formula, space group, theory, lattice thermal conductivity in its best direction at 300 K by the Boltzmann equation in r2SCAN [W/(m K)]
defect chalcopyrite CdGa2S4, I-4, r²SCAN, 7.27